Au3 Mg2 Sn1 Sr3 (space group Amm2, No. 38), (010) surface plane, 13.5 Å film
functional: HSE06
average DOS within approximately ±0.2 eV of the Fermi level: 0.516 states/eV per atom

Au4 Pd3 Sc2 (space group C2/m, No. 12), (100) surface plane, 8.6 Å film
functional: LDA
average DOS within approximately ±0.2 eV of the Fermi level: 0.604 states/eV per atom

Ga5 Pt1 Rh4 (space group P4/mmm, No. 123), (101) surface plane, 8.6 Å film
functional: r2SCAN+SOC
average DOS within approximately ±0.2 eV of the Fermi level: 0.391 states/eV per atom

Ru3RhCo3 (space group R3m), (11-20) surface, 3.9 Å film
functional: vdW-DF2
average DOS within approximately ±0.2 eV of the Fermi level: 1.593 states/eV per atom
spin polarisation of the electronic states near the Fermi level: -21.17 %
maximum local spin moment: 1.763 Bohr magnetons